Computed values

formula  symmetry  functional  result
Ca2 O2 S2 Sn1  No. 55  LDA  hole mass (harmonic mean over directions) 1.147 m_e
MoWPt4Ni3  Cm  rMS-RPBEl  density of states within about 0.4 eV of the Fermi level 0.609 states/eV per atom